DFT results

GeSiCSn (space group Pmm2), (100) surface, 16.2 Å film by PBEsol -> specific surface energy 0.59 J/m²